First-principles data

According to PET-OMat-S (machine-learned potential), Ni3Al2 (P4/mmm) (+1.5% biaxial strain in the (001) plane) has an energy difference ΔE with respect to the unstrained lattice of 1.873 meV atom⁻¹ and a mean biaxial stress (tension positive) of 1.847 GPa. According to AM05, ReO3-type WO3 (+2% biaxial strain in the (001) plane) has an energy difference ΔE with respect to the unstrained lattice of 21.59 meV atom⁻¹ and a mean biaxial stress (tension positive) of 12.30 GPa. At the PW91 level, ordered Si0.5Sn0.5 (Cm) (+1.5% shear strain between [100] and [010]) shows an energy difference ΔE with respect to the unstrained lattice of 0.554 meV atom⁻¹ and a σ_shear of 0.441 GPa. According to PBE+D3(BJ), zincblende ZnTe (+2.4% biaxial strain in the (001) plane, other dimensions held) has an energy difference ΔE with respect to the unstrained lattice of 10.62 meV atom⁻¹ and a mean biaxial stress (tension positive) of 2.329 GPa. According to GFN1-xTB (tight binding), ordered In0.5Ga0.5P0.5As0.5 (P3m1) (+1% biaxial strain in the (0001) plane) has an energy difference ΔE with respect to the unstrained lattice of 1.836 meV atom⁻¹ and a mean biaxial stress (tension positive) of 1.185 GPa. According to PET-MAD-S 1.6 (machine-learned potential), Zr3NbTi4Si8 (Pmm2) (+2.4% biaxial strain in the (010) plane, other dimensions held) has an energy difference ΔE with respect to the unstrained lattice of 14.46 meV atom⁻¹ and a mean biaxial stress (tension positive) of 5.298 GPa. According to PBE+D3(BJ), ordered W0.5Mo0.5S1.5Te0.5 (P3m1) (-3% biaxial strain in the (0001) plane) has an energy difference ΔE with respect to the unstrained lattice of 29.80 meV atom⁻¹ and a mean biaxial stress (tension positive) of -8.771 GPa. At the PBE level, AgCuS (Cmcm) (-1.5% biaxial strain in the (001) plane) shows an energy difference ΔE with respect to the unstrained lattice of 4.088 meV atom⁻¹ and a mean biaxial stress (tension positive) of -2.246 GPa. According to CHGNet 0.3.0 (machine-learned potential), CoPtAl2 (P4/mmm) (-1% biaxial strain in the (001) plane) has an energy difference ΔE with respect to the unstrained lattice of 1.405 meV atom⁻¹ and a mean biaxial stress (tension positive) of -1.722 GPa. According to PBEsol, NaBiF2Br2 (P4mm) (-1% biaxial strain in the (001) plane) has an energy difference ΔE with respect to the unstrained lattice of 0.831 meV atom⁻¹ and a mean biaxial stress (tension positive) of -0.731 GPa. According to revPBE, ZB GaAs (-1.5% uniaxial strain along [111]) has an energy difference ΔE with respect to the unstrained lattice of 1.918 meV atom⁻¹ and an applied uniaxial stress (σ > 0 for tension) of -1.701 GPa. According to r2SCAN, hessite (Ag2Te) (+1.6% biaxial strain in the (010) plane, other dimensions held) has an energy difference ΔE with respect to the unstrained lattice of 5.011 meV atom⁻¹ and a mean biaxial stress (tension positive) of 2.112 GPa. At the r2SCAN level, CoNi3Ge2Si2 (Pmm2) (-2.4% uniaxial strain along [010]) (remark: doubtful: the k-mesh, or the interpolation on it, may be too coarse) shows an energy difference ΔE with respect to the unstrained lattice of 0.161 meV atom⁻¹. At the PBE level, 6H-ZnS (P6_3mc) (-4.5% uniaxial strain along [0001], other dimensions held) shows an energy difference ΔE with respect to the unstrained lattice of 17.67 meV atom⁻¹ and an applied uniaxial stress (σ > 0 for tension) of -6.363 GPa. At the PET-OMat-S (machine-learned potential) level, ordered Mg0.25Zn0.75Se0.5Te0.5 (P3m1) (+0.8% biaxial strain in the (0001) plane) shows an energy difference ΔE with respect to the unstrained lattice of 0.972 meV atom⁻¹ and a mean biaxial stress (tension positive) of 0.696 GPa. According to MACE-MPA-0+D3(BJ) (machine-learned potential), PbZnSSe (P3m1) (+1.5% uniaxial strain along [1-100]) has an energy difference ΔE with respect to the unstrained lattice of 0.691 meV atom⁻¹ and an applied uniaxial stress (σ > 0 for tension) of 0.594 GPa.